DFT results

| Formula | Space group | System | Theory | Remark | Result |
|---|---|---|---|---|---|
| aqueous conversion of [HfCl3(H2O)5]⁺ (dodecahedral, singlet) to [HfCl3(H2O)3]⁺ (octahedral, singlet) | - | reaction balanced with liquid water | PBE0-D3(BJ)/SMD//B3LYP-D4 with no outer waters | not checked against measurements | ΔG°(25 °C) -20.7 kJ mol⁻¹ |
| indium-doped wurtzite GaN (16.7% of cation sites) | - | (0001) film, 0% biaxial strain, one Ga40In8N48 SQS, single-domain | LDA | not checked against measurements | second-order elastic constant C11 334 GPa; second-order elastic constant C12 134 GPa; second-order elastic constant C13 102 GPa; second-order elastic constant C33 369 GPa; second-order elastic constant C44 86 GPa |
| clean (001) face of TiSi2 in the C54 structure | - | C atom (bonded to 3 H and C; one of 2 alike) of intact adsorbed iPrOH, θ = 0.64 nm⁻² | r2SCAN ΔSCF on r2SCAN+rVV10 geometries | its lab check passed, but had no case like this; the thin slab distorts; the surface is metastable, as it has a lower form; the hole is probably overscreened in this small cell | C 1s BE (vs. E_F, one-point calibration to experiment) 286.21 eV |
| hydroxylated monoclinic HfO2 (-111) facet with 2.3 terminal OH and 2.3 μ-OH groups per nm² | - | Si atom (bonded to H and 3 N) of intact adsorbed SiH(NMe2)3, θ = 0.76 nm⁻² | r2SCAN ΔSCF on r2SCAN+rVV10 geometries | not checked against measurements | core-level Si 2p3/2 binding-energy shift (relative to Si bonded to H and 3 N in gaseous SiH(NMe2)3) 0.37 eV; initial-state part of the Si 2p3/2 shift (relative to Si bonded to H and 3 N in gaseous SiH(NMe2)3) 1.36 eV; final-state (screening) part of the Si 2p3/2 shift (relative to Si bonded to H and 3 N in gaseous SiH(NMe2)3) -0.99 eV |
| the gas-phase dissociative ionization e⁻ + dmae → CH2NMe2 + HCHO⁺ + 2 e⁻ | - | parent molecule: 2-dimethylaminoethoxyl radical | ωB97M-V//ωB97X-D3(BJ) | not checked against measurements | reaction threshold energy from thermochemistry at 0 K 10.92 eV |
| a-MgSiO3 | - | reaction Si-O + NH3 → Si-NH2 + H-O of one molecule with one Si-O bond, minimum encountered when sampling such bonds | r2SCAN on r2SCAN+rVV10 geometries | the same calculation in r2SCAN+rVV10 missed its lab check on reaction energies; a learned potential made the glass; the search is unsure in glasses with a metal; the attacked bond doesn't fully break | ΔE_r with respect to the isolated gas molecule and the empty glass host (exothermic if < 0) 0.12 eV |
| a-SiO2 (4.1 OH/nm²) | - | reaction Ru(chd)(CO)3 → Ru(chd)(CO)2* + CO (Ru(chd)(CO)3 = tricarbonyl(1,3-cyclohexadiene)ruthenium) at a full inhibitor layer of bis(dimethylamino)dimethylsilane (bound by SiMe2(NMe2)2 + H* → SiC4H12N* + C2H7N; 2.1 per nm²), less one molecule per cell,, slab cell with a surface area of 1.45 nm² | r2SCAN+rVV10 | not checked against measurements; one patch of a glass that a learned potential made; the reference layer relaxed to a lower form; the slab has a lower form | transition-state energy relative to the separated reactants 0.97 eV; reaction barrier from the adsorbed state 1.68 eV; shift of the transition-state energy by the inhibitor, inhibited less uninhibited surface, each at its best site 0.09 eV; ΔE_r for forming the adsorbed products from the non-interacting reactants 0.68 eV; ΔE_r for non-interacting reactants going to non-interacting products 0.95 eV |
| bare buckled-dimer Si(100)-p(2×2) vs a-SiO2 (4.1 OH/nm²) | - | initial uptake of SnCl4 with no inhibitor, precursor partial pressure 10 Pa | transition-state theory on r2SCAN+rVV10 (no better than guessing on published processes) | this method missed its lab check on sticking probabilities; first steps on ideal surfaces, not a film's selectivity; one patch of a glass that a learned potential made; the slab has a lower form; this approach missed its lab check on selectivity; uptake on SiO2 may be too low; uptake on bare Si may be too high | log10 R_uptake(bare Si) − log10 R_uptake(SiO2) at 250 °C 4.3; log10 R_uptake(bare Si) − log10 R_uptake(SiO2) at 400 °C 4.3; log10 R_uptake(bare Si) − log10 R_uptake(SiO2) at 550 °C 4.2 |
| unsaturated Ga bond with As_2O back-bonds near the interface of Al2O3 on cation-terminated In0.5Ga0.5As(001) | - | 0.5 Å into the In0.5Ga0.5As from interface 1, the upper cation-terminated (001) face of In0.5Ga0.5As against Al2O3, total charge -1, reaction: Ga-H + H in a bond of the channel → bare Ga + H2 | HISS | one path at one site in one model; the bonds that change differ from those named; not checked against measurements | energy of the initial state relative to the neutral dangling bond alone, H2 in the gas and an electron at the conduction edge of In0.5Ga0.5As 0.01 eV; energy of the transition state relative to the neutral dangling bond alone, H2 in the gas and an electron at the conduction edge of In0.5Ga0.5As 0.73 eV; energy of the final state relative to the neutral dangling bond alone, H2 in the gas and an electron at the conduction edge of In0.5Ga0.5As 0.37 eV |
| SrTiO3 | No. 221 | cubic perovskite lattice, sheared along [100] on the (001) plane, other strains unconstrained | r2SCAN | in r2SCAN the structure is unstable, or nearly so, even before it's strained | E_strain at shear strain γ = 21% 205.9 meV per atom; E_strain at shear strain γ = 24.5% 280.2 meV per atom; E_strain at shear strain γ = 28% 362.7 meV per atom; E_strain at shear strain γ = 31.5% 449.0 meV per atom; E_strain at shear strain γ = 35% 534.0 meV per atom |
| layered hexagonal Al0.67Sc0.33N alloyed with Mg and Hf (8.33% and 8.33% of the cation sublattice, respectively), flat layers imposed | - | fully relaxed Al24Sc16Hf4Mg4N48 supercell, one special quasi-random structure | HSE06 on r2SCAN+rVV10 geometries | not checked against measurements | valence band edge relative to the wurtzite VBM, with levels aligned at the anions 0.81 eV; conduction band minimum relative to that of the wurtzite phase, anion-aligned -0.48 eV |
| Cd-doped, O-deficient tetragonal HfO2 (P42/nmc) with Cd on 3.12% of cation sites and compensating vacancies on 1.56% of O sites | - | fully relaxed Hf31CdO63 supercell, one special quasi-random structure | LDA | the same calculation in r2SCAN+rVV10 missed its lab check; the cell is held, and may deform if free; linear only in small fields; functionals disagree widely | orientationally averaged static dielectric constant, clamped cell 59.9; minimum principal static dielectric constant (clamped, constant strain) 19.5; ε_2^S (static, ε_1^S ≤ ε_2^S ≤ ε_3^S, principal values) 74.4; largest principal static dielectric constant at fixed strain 85.8 |
| a-HfSiO4 | - | reaction Si-O + H2 → Si-H + H-O of one molecule with one Si-O bond, at a representative 1.65 Å Si–O bond, with the attacked Si coordinated by 4 O, and the leaving O by 1 Si and 2 Hf at 95° and 127° to that bond | r2SCAN+rVV10 | this method missed its lab check on reaction energies; a learned potential made the glass; other bonds change too; the search is unsure in glasses with a metal | ΔE_r with respect to the isolated gas molecule and the empty glass host (exothermic if < 0) 1.41 eV |
| isolated Si⁰–Lu⁰ atom pair | - | classical trajectories on the repulsive branch of the lowest potential curve found, at the stated c.m. energy | scalar-relativistic Hartree-Fock | not checked against measurements | transport cross section at 100 eV 4.00 Å²; transport cross section at 300 eV 2.40 Å²; transport cross section at 1000 eV 1.22 Å²; transport cross section at 3000 eV 0.619 Å² |
| substitutional N at the O site in a-InGaZnO with In:Ga:Zn = 1:1:2 | - | site: O, original bonds: O–Ga 1.84 Å, O–Ga 1.88 Å, O–Zn 1.97 Å | HISS | a learned potential made the glass; not checked against measurements, and a related check on crystals missed; one site in one model; includes a lasting rearrangement of the glass | E_CBM - E(+/−) 0.87 eV; E(+/−) - E_VBM 2.56 eV |
| amorphous In-Ga-Zn-O (In:Ga:Zn = 1:4:1) | - | Ga atom (bonded to 4 O; 3.13 Å from the defect) at an O vacancy holding one H (charge +1; as H on metal; the missing O was bonded to 1 In and 2 Ga; nearest metals Zn at 2.0 Å, In at 2.3 Å, Ga at 2.7 Å, Ga at 3.1 Å and Ga at 3.4 Å) | r2SCAN | not checked against measurements; a learned potential made the glass; includes a lasting rearrangement of the glass; without the cell's charged background, about 0.2 eV higher per unit of positive charge; with the core hole its sign may differ | initial-state gallium 1s core-electron binding energy minus its mean value in the film without defects -0.06 eV; defect-induced initial-state shift in the Ga 1s binding energy of the same atom -0.06 eV |